r²SCAN predicts that Li$_2$MnTeO$_6$ (P$\bar{3}$1c, no. 163) has a density of 4.72 g/cc and an E$_{coh}$ per atom of 4.38 eV per atom.